* CuAl2 (space group No. 140), carbon-vacancy pair (C_i–Vac_Cu): RPBE (remark: not checked against measurements) formation energy relative to the most stable C site in the extreme Cu-rich limit, where a native defect has zero formation energy 0.91 eV, formation energy relative to the most stable C site in the extreme Al-rich limit, where a native defect has zero formation energy 0.16 eV, E_f − E_f,min for C sites at mid-range chemical potentials 0.54 eV
* RhSi (space group No. 198), carbon-vacancy pair (C_i–Vac_Rh), in a hole beside the vacant site: PBEsol (remark: not checked against measurements) formation energy relative to the most stable C site in the extreme Rh-rich limit, where a native defect has zero formation energy 2.80 eV, formation energy relative to the most stable C site in the extreme Si-rich limit, where a native defect has zero formation energy 0.00 eV, E_f − E_f,min for C sites at mid-range chemical potentials 0.79 eV